Simulation summary

| Formula | Symmetry | Method | Remark | Alloy formation enthalpy from the Fm-3m parent compounds MgSe and SrSe [meV/atom] |
|---|---|---|---|---|
| Mg1 Se4 Sr3 | Pm-3m | rev-vdW-DF2 | doubtful: the cell and its end members may not have kept one structure | 87.37 |